Formula, Symmetry, System, Theory, Calculated band gap [eV]
BaBiF6, No. 12, constrained to the CaBiF6 lattice, r2SCAN+D4, 0.0